Computed values

1. Pt6Ag2Sn8H in Amm2, no spin: r2SCAN meta-GGA ΔE_f -0.32 eV atom⁻¹
2. AlSi2S in P-3m1: the Wannier-Mott model (on r²SCAN's masses and permittivity) (remark: by the Wannier-Mott model) calculated exciton binding energy included in the optical gap 0.05 eV